Calculated properties

Q: What does hybrid DFT (HSE06) give for Eu₂CuGe₄O₁₂ in P1̄?
A: The calculated band gap is 3.10 eV.